| Compound | Space group | Method | Result |
|---|---|---|---|
| SrRu$_2$GeP | I4mm | DFT (r2SCAN) | electrons per atom (filled shells, Ru 4d) 7.6; band centre from the Fermi level (filled shells, Ru 4d) -2.47 eV; electrons per atom (filled shells, Ge 4s) 1.5; band centre from the Fermi level (filled shells, Ge 4s) -8.96 eV; electrons per atom (filled shells, Ge 4p) 2.9; band centre from the Fermi level (filled shells, Ge 4p) -3.24 eV |
| YNi$_4$Rh$_2$ | I4/mmm | DFT (r2SCAN) | electrons per atom (filled shells, Y 4d) 2.3; band centre from the Fermi level (filled shells, Y 4d) -2.86 eV; electrons per atom (filled shells, Ni 3d) 8.8; band centre from the Fermi level (filled shells, Ni 3d) -1.87 eV; electrons per atom (filled shells, Rh 4d) 8.3; band centre from the Fermi level (filled shells, Rh 4d) -3.10 eV |
| PrPtSb | P63mc | DFT (r2SCAN) | electrons per atom (filled shells, Sb 5p) 3.6; band centre from the Fermi level (filled shells, Sb 5p) -3.50 eV |
| SrAgGa | P6$_3$/mmc | DFT (r2SCAN) | electrons per atom (filled shells, Ag 4d) 9.8; band centre from the Fermi level (filled shells, Ag 4d) -5.02 eV; electrons per atom (filled shells, Ga 4s) 1.6; band centre from the Fermi level (filled shells, Ga 4s) -6.10 eV; electrons per atom (filled shells, Ga 4p) 2.8; band centre from the Fermi level (filled shells, Ga 4p) -1.54 eV |
| AuIn2Ga2 | P4/mbm | DFT (r2SCAN) | electrons per atom (filled shells, Au 5d) 9.6; band centre from the Fermi level (filled shells, Au 5d) -4.97 eV; electrons per atom (filled shells, In 5s) 1.3; band centre from the Fermi level (filled shells, In 5s) -4.34 eV; electrons per atom (filled shells, In 5p) 1.6; band centre from the Fermi level (filled shells, In 5p) -4.15 eV |
| V$_4$Mn$_3$Ir | Pmmm | DFT (r2SCAN) | electrons per atom (filled shells, V 3d) 3.9; band centre from the Fermi level (filled shells, V 3d) -2.11 eV; electrons per atom (filled shells, Mn 3d) 5.8; band centre from the Fermi level (filled shells, Mn 3d) -2.65 eV; electrons per atom (filled shells, Ir 5d) 7.9; band centre from the Fermi level (filled shells, Ir 5d) -4.12 eV |
| Cu$_4$ZnAl$_3$ | Pmma | DFT (r2SCAN) | electrons per atom (filled shells, Cu 3d) 9.7; band centre from the Fermi level (filled shells, Cu 3d) -4.11 eV; electrons per atom (filled shells, Zn 3d) 9.9; band centre from the Fermi level (filled shells, Zn 3d) -8.18 eV; electrons per atom (filled shells, Al 3p) 2.8; band centre from the Fermi level (filled shells, Al 3p) -4.50 eV |
| Ca$_2$GeSe$_3$ | Immm | r2SCAN+rVV10 | electrons per atom (filled shells, Ge 4s) 1.9; band centre from the valence band top (filled shells, Ge 4s) -6.46 eV; electrons per atom (filled shells, Ge 4p) 1.8; electrons per atom (filled shells, Se 4p) 5.1; band centre from the valence band top (filled shells, Se 4p) -2.09 eV |
| scheelite-type SrWO$_4$ | - | DFT (r2SCAN) | electrons per atom (filled shells, W 5d) 3.1; band centre from the valence band top (filled shells, W 5d) -3.47 eV; electrons per atom (filled shells, O 2p) 4.9; band centre from the valence band top (filled shells, O 2p) -1.87 eV |
| YTa$_2$B$_6$ | P6/mmm | DFT (r2SCAN) | electrons per atom (filled shells, Y 4d) 2.4; band centre from the Fermi level (filled shells, Y 4d) -4.73 eV; electrons per atom (filled shells, Ta 5d) 3.8; band centre from the Fermi level (filled shells, Ta 5d) -4.31 eV; electrons per atom (filled shells, B 2p) 2.5; band centre from the Fermi level (filled shells, B 2p) -5.64 eV |
| LaYSi | I4/mmm | DFT (r2SCAN) | electrons per atom (filled shells, Si 3p) 3.1; band centre from the Fermi level (filled shells, Si 3p) -1.80 eV |
| Co2NbSn | Fm-3m | DFT (r2SCAN) | electrons per atom (filled shells, Co 3d) 7.9; band centre from the Fermi level (filled shells, Co 3d) -2.97 eV; electrons per atom (filled shells, Nb 4d) 4.5; band centre from the Fermi level (filled shells, Nb 4d) -3.41 eV; electrons per atom (filled shells, Sn 5s) 1.3; band centre from the Fermi level (filled shells, Sn 5s) -9.68 eV |
| RbAg2Br4 | P42/mmc | r2SCAN+rVV10 | electrons per atom (filled shells, Rb 4p) 6.0; band centre from the Fermi level (filled shells, Rb 4p) -10.19 eV; electrons per atom (filled shells, Ag 4d) 9.8; band centre from the Fermi level (filled shells, Ag 4d) -3.24 eV; electrons per atom (filled shells, Br 4p) 5.5; band centre from the Fermi level (filled shells, Br 4p) -2.49 eV |
| Pt$_2$PdAl | P4/mbm | DFT (r2SCAN) | electrons per atom (filled shells, Pt 5d) 9.0; band centre from the Fermi level (filled shells, Pt 5d) -3.47 eV; electrons per atom (filled shells, Pd 4d) 9.3; band centre from the Fermi level (filled shells, Pd 4d) -2.99 eV; electrons per atom (filled shells, Al 3p) 2.0; band centre from the Fermi level (filled shells, Al 3p) -4.62 eV |
| IrV$_2$S$_6$ | P-1 | r2SCAN+rVV10 | electrons per atom (filled shells, Ir 5d) 7.4; band centre from the valence band top (filled shells, Ir 5d) -3.67 eV; electrons per atom (filled shells, V 3d) 3.7; band centre from the valence band top (filled shells, V 3d) -2.68 eV; electrons per atom (filled shells, S 3p) 4.4; band centre from the valence band top (filled shells, S 3p) -3.33 eV |
| Bi$_2$MgIrO$_6$ | P2$_1$/c | DFT (r2SCAN) | electrons per atom (filled shells, O 2p) 5.0; band centre from the Fermi level (filled shells, O 2p) -4.26 eV |
| Rh$_4$IrZn | Pmmm | DFT (r2SCAN) | electrons per atom (filled shells, Rh 4d) 8.3; band centre from the Fermi level (filled shells, Rh 4d) -2.92 eV; electrons per atom (filled shells, Ir 5d) 7.8; band centre from the Fermi level (filled shells, Ir 5d) -3.61 eV; electrons per atom (filled shells, Zn 3d) 10; band centre from the Fermi level (filled shells, Zn 3d) -7.25 eV |
| Sc2ZrSn | P4/mmm | DFT (r2SCAN) | electrons per atom (filled shells, Sc 3d) 1.8; band centre from the Fermi level (filled shells, Sc 3d) -1.44 eV; electrons per atom (filled shells, Zr 4d) 3.2; band centre from the Fermi level (filled shells, Zr 4d) -1.58 eV; electrons per atom (filled shells, Sn 5s) 1.4; band centre from the Fermi level (filled shells, Sn 5s) -8.08 eV |
| Rb$_2$CoFeSe$_4$ | Fddd | r2SCAN+rVV10 | electrons per atom (filled shells, Se 4p) 4.8; band centre from the Fermi level (filled shells, Se 4p) -2.53 eV |
| Mg(H$_2$PO$_4$)$_2$·2H$_2$O | P2$_1$/c | r2SCAN+rVV10 | electrons per atom (filled shells, H 1s) 0.4; band centre from the valence band top (filled shells, H 1s) -6.85 eV; electrons per atom (filled shells, P 3p) 1.1; band centre from the valence band top (filled shells, P 3p) -5.11 eV; electrons per atom (filled shells, O 2p) 5.1; band centre from the valence band top (filled shells, O 2p) -2.98 eV |
| Ba$_3$CrN$_3$ | P6$_3$/m | DFT (r2SCAN) | electrons per atom (filled shells, Ba 5p) 6.0; band centre from the Fermi level (filled shells, Ba 5p) -13.94 eV; electrons per atom (filled shells, Cr 3d) 4.5; band centre from the Fermi level (filled shells, Cr 3d) -3.58 eV; electrons per atom (filled shells, N 2p) 4.3; band centre from the Fermi level (filled shells, N 2p) -3.58 eV |
| V3Se4S2 | P-6m2 | r2SCAN+rVV10 | electrons per atom (filled shells, V 3d) 3.8; band centre from the Fermi level (filled shells, V 3d) -2.26 eV; electrons per atom (filled shells, Se 4p) 4.3; band centre from the Fermi level (filled shells, Se 4p) -2.88 eV; electrons per atom (filled shells, S 3p) 4.4; band centre from the Fermi level (filled shells, S 3p) -3.37 eV |
| GdMn$_2$Ge$_2$ | I4/mmm | DFT (r2SCAN) | electrons per atom (filled shells, Gd 5d) 2.2; band centre from the Fermi level (filled shells, Gd 5d) -2.70 eV; electrons per atom (filled shells, Gd 4f) 7.1; band centre from the Fermi level (filled shells, Gd 4f) -5.54 eV; electrons per atom (filled shells, Mn 3d) 5.6; band centre from the Fermi level (filled shells, Mn 3d) -2.97 eV |
| Pd5CuGe | C2/c | DFT (r2SCAN) | electrons per atom (filled shells, Ge 4p) 2.6; band centre from the Fermi level (filled shells, Ge 4p) -4.49 eV |